Computed values

[PBEsol] CaN6 (space group #70), substitutional Se on the N site (SeN) (2-fold site), 1 in 36: substitution energy = 3.78 eV
[LDA] Co3Pd, (0001)-oriented film, about 8 Å thick, with Cu for the outermost Pd: net magnetic moment μ = 1.32 μ_B/atom